Calculated properties

compound & space group & system & functional & remark & result \\
\hline
water-induced Ge–Ge bond scission in the GeH$_2$(GeH$_3$)-GeH$_3$ cluster model of germanium in aqueous solution & - & in neat water with 3 additional explicit waters, direct route without adduct formation & DLPNO-CCSD(T)/CBS//B3LYP-D4 plus ωB97M-V/SMD solvation & this method missed its lab check; in ωB97M-V/SMD it lies below a neighboring minimum, so is no barrier from that side & Gibbs free energy of the second transition state (H transfer) relative to the separated reactants at 25 °C 164.2 kJ/mol \\
m-HfO$_2$ (space group P21/c) with substitutional Gd at 6.25% and Ti at 3.12% of cation sites plus charge-compensating vacancies at 1.56% of O sites & - & unstressed, disorder represented by a single Hf$_{29}$Gd$_2$TiO$_{63}$ quasirandom cell & r2SCAN+rVV10 & not checked against measurements & ε$_∞$ (mean) 4.58 \\
oxygen interstitial defect in amorphous In-Ga-Zn oxide of metal composition In:Ga:Zn = 3:1:1 & - & at a site where it rests at charge 0 as a peroxide ion, with O bonded to Ga at 1.95 Å, Zn at 2.14 Å, In at 2.30 Å, and O bonded to Zn at 2.09 Å, In at 2.26 Å, In at 2.43 Å & DD-PBE0 & a learned potential made the glass; not checked against measurements, and a related check on crystals missed; one site in one model; includes a lasting rearrangement of the glass & transition level ε(0/2-) measured down from the CBM 1.14 eV; transition level ε(0/2-) measured from the VBM 1.87 eV \\
(B, Y)-codoped w-AlN with B on 12.5% and Y on 12.5% of cation sites & - & stress-free, single Al$_{36}$B$_6$Y$_6$N$_{48}$ special quasirandom structure, collective polarization reversal through the hexagonal-BN-like intermediate & r2SCAN meta-GGA & - & switched charge density along c divided by two (P$_s$) 130.1 μC cm⁻² \\
baddeleyite-type hafnium(IV) oxide & - & complex of Ti incorporated on the Hf sublattice and an O monovacancy (TiHf–VO), charge 0, spin 1, on the O site with 3 Hf at a mean 2.08 Å, about C1 symmetry, nucleus: Hf with 6 O at 2.01 to 2.24 Å, 3.35 Å from the atom with the most spin & HSE06 hybrid DFT & hardly checked against measurements for such a metal; the isotropic part lacks core polarization & A$_{iso}$(¹⁷⁷Hf) 25.3 MHz; axial hyperfine constant b of hafnium-177 with A∥ = a + 2b 4.11 MHz \\
gas-phase reaction SiI3CH2CHCH2 → SiI2CHCHCH2 + HI & - & - & transition-state theory on PBE0-D3(BJ) with Lindemann falloff & the same calculation in ωB97M-V missed its lab check on main-group rates; the saddle lies below the separated products & log₁₀ of the unimolecular rate constant k$_{uni}$ (s⁻¹) at 300 °C in 100 Pa of N$_2$ -11.6 \\
amorphous SiO$_2$ surface bearing 4.1 OH groups per nm² & - & tetrakis(dimethylamido)hafnium adsorbed on a full inhibitor layer of 2,2,6,6-tetramethyl-3,5-heptanedione (enol) (bound by Hthd + OH* → C11H19O2* + H2O; 1.4 per nm²), at a gas pressure of 10 Pa, in a 1.45 nm² simulation cell & transition-state theory on ωB97M-V//r2SCAN+rVV10 & not checked against measurements; one patch of a glass that a learned potential made; the reference layer relaxed to a lower form; the slab has a lower form; with estimated vibrations & log10 of the equilibrium fractional coverage of the molecular (non-dissociated) precursor state at 250 °C, ignoring its reactions -6.3 \\
4H-carborundum & P6$_3$mc & Ni incorporated on the Si sublattice (NiSi), most stable configuration of each charge state & HSE06 hybrid DFT & not checked against measurements & Fermi level above E$_V$ at which the stable charge state changes between -1 and -2, for a hydrostatic volume change of -1.5% 2.344 eV; Fermi level above E$_V$ at which the stable charge state changes between -1 and -2, for a hydrostatic volume change of +1.5% 2.264 eV; defect level E(-1/-2) − E$_v$, (001) biaxial strain of -2% 2.252 eV; defect level E(-1/-2) − E$_v$, (001) biaxial strain of +2% 2.168 eV; (-1/-2) charge transition level above the VBM at -1% strain under uniaxial stress along [100], most favorable defect orientation 2.242 eV; (-1/-2) charge transition level above the VBM at +1% strain under uniaxial stress along [100], most favorable defect orientation 2.259 eV \\
dissociative attachment process e + GeCl$_3$ → Cl⁻ + GeCl$_2$ in the gas phase & - & - & r2SCAN-D4//ωB97X-D3(BJ) & not checked against measurements & 0 K thermochemical threshold energy -1.45 eV \\
bare Cu(100) & - & ordered monolayer of the phosphonic acid C8H19O3P (R-PO(OH)2 → RPO3H* + ½ H2, R = octyl), 5.26 molecules per nm², 2 per cell & rev-vdW-DF2 & this kind of calculation missed its lab check; a proton has passed between the heads, so the equation gives their average form & monolayer thickness (top atom of the uncoated surface to top atom of the molecules, excluding H) 12.7 angstrom \\
C & Fd-3m & interstitial Cr & DD-RSH-CAM & a lower state may be missing; a charge may not be stable; this method missed its lab check & lowest stable net charge -2 e \\
a-Si$_3$N$_4$ with 4.3 NH$_2$/nm² and 4.3 NH/nm² & - & reaction N-H* + Ru(cymene)(chd) → N-Ru(chd)(cymene·H)* (Ru(cymene)(chd) = (1,3-cyclohexadiene)(p-cymene)ruthenium), at a gas pressure of 10 Pa, in a 1.16 nm² simulation cell & transition-state theory on rev-vdW-DF2//r2SCAN+rVV10 & this method missed its lab check on sticking probabilities; a lower path may exist; crowded by its periodic images; its edge-sharing tetrahedra may be unusually reactive; one patch of a glass that a learned potential made; the product can fall back, so it assumes a further step that takes 1 s; the saddle may be that of another motion; the slab has a lower form; with estimated vibrations & log10 of the site-normalised net rate (s⁻¹) at 150 °C, parallel reactions not considered -21.3; log10 of the site-normalised net rate (s⁻¹) at 250 °C, parallel reactions not considered -20.1; log10 of the site-normalised net rate (s⁻¹) at 350 °C, parallel reactions not considered -19.3; log10 of the site-normalised net rate (s⁻¹) at 450 °C, parallel reactions not considered -18.6 \\